First-principles data

NiAs-type molybdenum mononitride, biaxially strained by -2.25% in the (11-20) plane, cell otherwise fixed
functional: DFT (PBE)
mean distance to the nearest neighbour: 2.142 Å
shortest distance from Mo to its first shell of neighbours: 2.142 Å
longest distance from Mo to its first shell of neighbours: 2.146 Å

trigonal Mg2Cd4S3Se3 [P3m1], at 6 gigapascals
functional: GLLB-SC
mean electron effective mass: 0.20 electron masses

trigonal LaYSc2O6 [P-3m1], biaxial ε∥ = -1.5%, (0001) plane
functional: r2SCAN meta-GGA
volume: 14.1 Å³ per atom

rhombohedral PbHgSSe [R3m]
functional: rev-vdW-DF2
volume: 32.2 Å³ per atom

AuAlCr4S8 [F-43m]
functional: MACE-MPA-0 (machine-learned potential)
remark: without LO-TO splitting
highest zone-center phonon frequency: 375 cm⁻¹

HfZrSnO6 [P3m1], at 5 GPa
functional: DFT (PBE)
theoretical smallest direct gap: 3.110 eV

LaNi3B4O12 [R32]
functional: SevenNet-0 (machine-learned potential)
elastic constant C44: 25.15 GPa
Poisson's ratio (Hill average): 0.413
longitudinal speed of sound in a polycrystal: 5.212 km/s
transverse speed of sound in a polycrystal: 2.005 km/s
elastic Debye temperature: 308.7 K

Mo [Fm-3m]
functional: DFT (PBEsol)
density: 10.25 g/cm³
mean distance to the nearest neighbour: 2.801 Å
lattice constant a: 3.962 Å
mean distance from the Mo site to its 12 nearest neighbours: 2.801 Å
lab value: Mo (bcc, Im-3m): density 10.2 g/cm³ (298 K)

tetragonal HfNbO4 [P-4m2], uniaxial [100] strain of -0.75%
functional: BLYP
volume: 11.5 Å³ per atom

tetragonal MgMn3Te4 [P-4m2]
functional: HSE06 hybrid DFT
theoretical band gap: 2.83 eV

cubic potassium ferrite [Fd-3m], fixed KAlO2 cell
functional: DFT (PBEsol)
net magnetic moment: 0.62 μB per atom

HfZrSeS3O2, two-dimensional structure, strained +2% along both in-plane axes
functional: GLLB-SC
theoretical band gap: 2.79 eV